Computed values

initially clean NiSi(010) (Pnma setting, b the shortest axis) after adsorption of 3.5 N/nm², 1.13 nm² surface cell by r²SCAN+rVV10 (remark: a rebuilt layer, which a real surface needn't reach; from a provisional projection; the starting surface has a lower form) -> average N–Ni ICOHP of added N atoms bonded to 2 Ni and 2 Si -1.61 eV, mean Ni–N bond order ICOBI for added N bonded to 2 Ni and 2 Si 0.22, mean nitrogen–silicon ICOHP for newly added nitrogen bonded to 2 nickel and 2 silicon -8.80 eV, ⟨ICOBI⟩_N–Si bond order for added N with 2 Ni and 2 Si neighbours 0.91